DFT (LDA) run on MoRe3 [P-6m2] (remark: doubtful: it includes the strain energy of another functional's geometry) finished: enthalpy of formation = 0.13 eV per atom
DFT (PBEsol) run on MnFeW2Si4 [Pmm2], 1/1 SL finished: enthalpy of formation = -0.12 eV per atom